Pd6InAs in #123 by hybrid DFT (HSE06) → calculated band gap 0.0 eV
Li8NbO6 in #2 by DFT (r2SCAN) → Weiss temperature -14 K